Simulation summary

At the SCAN level, Sb2O2Se (I4/mmm) (remark: doubtful: the gap is so narrow that the bands may be inverted) shows a hole mass (harmonic mean over directions) of 0.454 m_e.
At the mBEEF level, Al5 Cu1 Rh4 (P4/mmm, no. 123) shows a density of states within about 0.2 eV of the Fermi level of 0.225 states/eV per atom.
According to DFT (PBEsol), stannite CuMn2InSe4 (ε_biax = -0.75% in the (001) plane) (remark: without LO-TO splitting) has a highest zone-center phonon frequency of 238 cm-1.
At the HSE06 hybrid DFT level, Hf1 Pb1 Zr1 (P4/nmm, no. 129) shows a density of states within about 0.2 eV of the Fermi level of 0.598 states/eV per atom.
At the B1WC level, Al2 B3 N5 (Imm2, no. 44) shows a calculated band gap of 4.38 eV.
According to rVV10, Bi1 P4 S4 Sb3 (P1, no. 1) has a hole mass (harmonic mean over directions) of 0.366 m_e, a shear modulus (Hill average) of 12.02 GPa, a Young's modulus (Hill average) of 30.34 GPa, a highest zone-centre vibration of the computed cell of 433.2 cm⁻¹ and a Poisson's ratio (Hill average) of 0.262.
At the DFT-LDA level, Ga1 N1 Ti6 (R-3, no. 148) shows a density of states within about 0.2 eV of the Fermi level of 1.008 states/eV per atom.
At the r2SCAN meta-GGA level, Bi1 Na2 Se1 Te3 Y1 (Pm, no. 6) (ε_biax = +1% in the (010) plane) shows a lowest optical phonon at the zone centre (negative if imaginary) of 46.43 cm⁻¹, a mean electronic relative permittivity of 8.114 and a long-wavelength refractive index (mean over directions) of 2.848.
According to DFT (PBEsol), θ-Al2O3 (C2/m) has a calculated band gap of 4.54 eV. Experiment gives it a band gap of 7.4 eV (θ).
According to PET-OMat-S (machine-learned potential), Be2 Mg1 S2 Se1 (Cc, no. 9) has a volume of 18.1 Å³/atom.
At the DFT (PBEsol) level, Ge3 Ru1 Sr1 (I4mm, no. 107) shows a volume of 19.8 Å³/atom.
According to PET-OMat-S (machine-learned potential), C1 Ge7 (Pmm2, no. 25) has a volume of 20.4 Å³/atom.
According to HSE06 hybrid DFT, Al2 Cu2 O3 S1 (Pm, no. 6) has a calculated band gap of 1.19 eV.
According to PET-OMAD-S (machine-learned potential), Bi1 Ca1 Cd1 Na1 (F-43m, no. 216) (remark: without LO-TO splitting) has a highest zone-center phonon frequency of 163 cm-1.
At the optB86b-vdW level, Cu1 Ge2 Pd1 Sc1 (I-4m2, no. 119) shows a calculated band gap of 0.00 eV.
At the rigid-ion Morse (force field) level, Zr3TiO8 (P-43m) (-1.6% biaxial strain in the (001) plane) shows an energy relative to the unstrained cell of 10.74 meV/atom and a mean in-plane stress, positive in tension of -10.01 GPa.
According to GLLB-SC, ZnHfN2 (P3m1) has a calculated smallest direct gap of 3.954 eV.
According to r2SCAN meta-GGA, Bi1 Er2 Te1 (R-3m, no. 166) (remark: doubtful: the cell isn't fully relaxed) has a volume of 31.8 Å³/atom.
According to r2SCAN meta-GGA, Hf1 In1 Ti2 (P4/mmm, no. 123) has a volume of 19.1 Å³/atom.
At the r2SCAN+rVV10 level, As2 Cu3 Mo1 (P-4m2, no. 115) shows a volume of 14.5 Å³/atom.
According to r2SCAN meta-GGA, Cd2SnSiAs4 (I-42m) (+1.2% uniaxial strain along [100]) has a lowest optical phonon at the zone centre (negative if imaginary) of 49.28 cm⁻¹.
At the QSGW level, PtN2 (Pa-3) shows a calculated band gap of 2.34 eV.
According to DFT (PBEsol), C1 N3 Ta3 Ti1 (Pm, no. 6) has a density of states within about 0.2 eV of the Fermi level of 0.559 states/eV per atom, a shear modulus (Hill average) of 203.8 GPa, a Young's modulus (Hill average) of 504.3 GPa, a Poisson's ratio (Hill average) of 0.237, a longitudinal speed of sound in a polycrystal of 6.825 km/s and a transverse speed of sound in a polycrystal of 4.007 km/s.
At the HISS level, L12 TiPd3 shows a density of states within about 0.4 eV of the Fermi level of 0.496 states/eV per atom.
According to DFT (PBEsol), Hf1 N1 Zr2 (C2, no. 5) (+1% strain along the [100] axis, no transverse cell relaxation) (remark: without LO-TO splitting) has a highest zone-center phonon frequency of 513 cm-1.
According to DFT (PBEsol), Cd1 Ga1 In1 Se2 Te2 (C2, no. 5) (under an applied pressure of 4 GPa) (remark: without LO-TO splitting) has a highest zone-center phonon frequency of 248 cm-1.
At the r2SCAN+D3(BJ)-ATM level, Br1 Cl2 Ti1 (P1, no. 1) shows a formation energy of -1.85 eV/atom.
At the rev-vdW-DF2 level, delta-WC shows a density of states within about 0.2 eV of the Fermi level of 0.142 states/eV per atom.
At the HSE06 hybrid DFT level, Ca2 Ir3 Si1 (R-3m, no. 166) shows a volume of 17.1 Å³/atom.
According to rev-vdW-DF2, In1 Ni6 Ta1 (P4/mmm, no. 123) has a formation energy of -0.27 eV/atom.
According to r2SCAN meta-GGA, AgZn3InTe5 (P1) has a bulk modulus of 46 GPa.
According to HSE06 hybrid DFT, ordered SrSe0.5Te0.5 (R-3m, no. 166) has a calculated smallest direct gap of 3.170 eV.